Computed values

formula  system  method  remark  (+2/0) charge transition level below the conduction band minimum, between the most stable site of each charge state [eV]
O vacancy in low-density a-InGaZnO4 (density 5.53 g/cm³)  168-atom model no. 6  HSE06 (relaxed in HSE06)  a learned potential made the glass; not checked against measurements; the RPA puts such levels lower in energy; corrected for the glass's own relaxation  0.12